compound  symmetry  method  ΔH<sub>f</sub> [eV atom⁻¹]
Al2SeS  Cm  PET-OMat-S+D3(BJ) (machine-learned potential)  -0.73